Calculated properties

With r²SCAN, we obtain for Ti4Mn4Co4Sn3Ge in P-43m a mixing energy relative to TiMnCoGe and TiMnCoSn in the F$\bar{4}$3m structure of 13.48 meV atom⁻¹.